First-principles data

Crystal  System  Method  Remark  Ionisation energy [eV]
ZrSnS₄  sheet, uniaxial strain εyy = +1%, y in-plane and ⊥ shortest lattice vector  HSE06 hybrid DFT  -  7.23
In6Se5S  sheet, +1.2% biaxial strain in its plane  DFT-LDA  -  6.22
CaSnO₂  sheet  GGA-PBE  -  3.83
MoSeTe  sheet  r2SCAN meta-GGA  doubtful  5.74